crystal	space group	functional	incompressibility [GPa]
Ba2PbTiO6	P4mm	DFT-r2SCAN	126
Nb₂ScGeC	#63	DFT-PBEsol	178
cobalt(III) oxide	#60	DFT-r2SCAN	287
NbZrO₃N	#2	DFT-r2SCAN	227
Mg₃CaO₄	#221	DFT-r2SCAN	148
Ga₂MgGeSb₄	#82	r²SCAN+rVV10	50
Cu₂Y	#74	DFT-PBEsol	93
Ge2Te3	P-31m	r²SCAN+rVV10	32
TaHfBa₂O₆	#225	r²SCAN+rVV10	188
Ir2GaAl	Fm-3m	r²SCAN+rVV10	258
ScRhGe	Pnma	DFT-r2SCAN	147
TiIn₂Cu₂S₄	#132	r²SCAN+rVV10	41